First-principles data

zinc blende GaN doped with 16.7% Y on the cation sites, stress-free, one quasi-random Ga40Y8N48 cell / HSE06 on r2SCAN+rVV10 geometries (remark: not checked against measurements) / energy referenced to the wurtzite polymorph 53.1 meV per formula unit
Ga-doped rocksalt AlN with 16.7% of the cation sites substituted, stress-free, one quasi-random Al40Ga8N48 cell / PBEsol (remark: the same calculation in r2SCAN+rVV10 missed its lab check) / energy referenced to the wurtzite polymorph 341.8 meV per formula unit
ZB GaN containing 16.7% zinc and 16.7% zirconium (cation basis), stress-free, one quasi-random Ga32Zn8Zr8N48 cell / r2SCAN+rVV10 (remark: not checked against measurements; sensitive to the k-mesh or electronic state) / energy referenced to the wurtzite polymorph 14.9 meV per formula unit
layered h-Al$_{0.75}$Sc$_{0.25}$N (constrained flat) with 6.25 cat.% Ca and charge-compensating nitrogen vacancies (2.08% of N sites), stress-free, one quasi-random Al33Sc12Ca3N47 cell / HSE06 on r2SCAN+rVV10 geometries (remark: not checked against measurements) / energy referenced to the wurtzite polymorph 82.2 meV per formula unit
Y-doped rocksalt GaN with 8.33% of the cation sites substituted, stress-free, one quasi-random Ga44Y4N48 cell / LDA (remark: the same calculation in r2SCAN+rVV10 missed its lab check) / energy referenced to the wurtzite polymorph 721.6 meV per formula unit
zinc blende GaN with Sr on 8.33% of the cation sites and Sn on 8.33% of the cation sites, stress-free, one quasi-random Ga40Sr4Sn4N48 cell / r2SCAN+rVV10 (remark: not checked against measurements) / energy referenced to the wurtzite polymorph 16.2 meV per formula unit
layered h-Al$_{0.67}$Sc$_{0.33}$N (constrained flat) with 18.8 cat.% Zn and charge-compensating nitrogen vacancies (6.25% of N sites), stress-free, one quasi-random Al23Sc16Zn9N45 cell / r2SCAN+rVV10 (remark: not checked against measurements) / energy referenced to the wurtzite polymorph 20.5 meV per formula unit
rock salt Al0.75Sc0.25N with Ga on 25% of the cation sites, stress-free, one quasi-random Al24Sc12Ga12N48 cell / r2SCAN (remark: the same calculation in r2SCAN+rVV10 missed its lab check) / energy referenced to the wurtzite polymorph 328.6 meV per formula unit
rock salt GaN with Zn on 8.33% of the cation sites and Nb on 4.17% of the cation sites, stress-free, one quasi-random Ga42Zn4Nb2N48 cell / PBEsol (remark: the same calculation in r2SCAN+rVV10 missed its lab check) / energy referenced to the wurtzite polymorph 762.5 meV per formula unit
zinc blende GaN doped with 25% La on the cation sites, stress-free, one quasi-random Ga36La12N48 cell / LDA (remark: not checked against measurements; sensitive to the k-mesh or electronic state) / energy referenced to the wurtzite polymorph 69.2 meV per formula unit
ZB AlN containing 33.3% zinc and 16.7% vanadium (cation basis), stress-free, one quasi-random Al24Zn16V8N48 cell / HSE06 on r2SCAN+rVV10 geometries (remark: not checked against measurements) / energy referenced to the wurtzite polymorph 11.4 meV per formula unit
cubic rocksalt (B1) GaN with calcium and niobium substituting 4.17% and 2.08% of the cations, respectively, stress-free, one quasi-random Ga45Ca2NbN48 cell / r2SCAN (remark: the same calculation in r2SCAN+rVV10 missed its lab check) / energy referenced to the wurtzite polymorph 824.4 meV per formula unit
zinc blende AlN doped with 25% B on the cation sites, stress-free, one quasi-random Al36B12N48 cell / r2SCAN+rVV10 (remark: not checked against measurements) / energy referenced to the wurtzite polymorph 108.0 meV per formula unit
Zn-doped zincblende AlN (12.5% cation substitution) with charge-compensating vacancies on 4.17% of the N sites, stress-free, one quasi-random Al42Zn6N46 cell / PBEsol (remark: not checked against measurements) / energy referenced to the wurtzite polymorph 65.9 meV per formula unit
Sc-doped rocksalt GaN with 25% of the cation sites substituted, stress-free, one quasi-random Ga36Sc12N48 cell / r2SCAN (remark: the same calculation in r2SCAN+rVV10 missed its lab check) / energy referenced to the wurtzite polymorph 493.4 meV per formula unit
cubic rocksalt (B1) AlN with magnesium and molybdenum substituting 25% and 8.33% of the cations, respectively, stress-free, one quasi-random Al32Mg12Mo4N48 cell / r2SCAN+rVV10 (remark: this method missed its lab check) / energy referenced to the wurtzite polymorph 80.8 meV per formula unit
layered hexagonal AlN doped with 41.7 cat% Gd, held flat, stress-free, one quasi-random Al28Gd20N48 cell / r2SCAN+rVV10 (remark: not checked against measurements) / energy referenced to the wurtzite polymorph 197.9 meV per formula unit
Mg-Nb co-doped h-BN-like GaN (25% Mg, 12.5% Nb of cation sites), constrained to be planar, stress-free, one quasi-random Ga30Mg12Nb6N48 cell / r2SCAN (remark: not checked against measurements) / energy referenced to the wurtzite polymorph 218.0 meV per formula unit
B-doped rocksalt AlN with 12.5% of the cation sites substituted, stress-free, one quasi-random Al42B6N48 cell / LDA (remark: the same calculation in r2SCAN+rVV10 missed its lab check) / energy referenced to the wurtzite polymorph 328.8 meV per formula unit
rock salt GaN with Er on 41.7% of the cation sites, stress-free, one quasi-random Ga28Er20N48 cell / PBEsol (remark: the same calculation in r2SCAN+rVV10 missed its lab check) / energy referenced to the wurtzite polymorph 283.5 meV per formula unit
layered hexagonal AlN doped with 33.3 cat% In, held flat, stress-free, one quasi-random Al32In16N48 cell / r2SCAN+rVV10 (remark: not checked against measurements) / energy referenced to the wurtzite polymorph 346.7 meV per formula unit
Ca-doped zincblende GaN (6.25% cation substitution) with charge-compensating vacancies on 2.08% of the N sites, stress-free, one quasi-random Ga45Ca3N47 cell / r2SCAN (remark: not checked against measurements) / energy referenced to the wurtzite polymorph 23.7 meV per formula unit
zinc blende Al$_{0.83}$Sc$_{0.17}$N with substitutional O on 6.25% of anions, charge-compensated by cation vacancies on 2.08% of the cation sublattice, stress-free, one quasi-random Al39Sc8N45O3 cell / HSE06 on r2SCAN+rVV10 geometries (remark: not checked against measurements) / energy referenced to the wurtzite polymorph 77.4 meV per formula unit
Ca-doped zincblende AlN (18.8% cation substitution) with charge-compensating vacancies on 6.25% of the N sites, stress-free, one quasi-random Al39Ca9N45 cell / r2SCAN (remark: not checked against measurements) / energy referenced to the wurtzite polymorph 146.1 meV per formula unit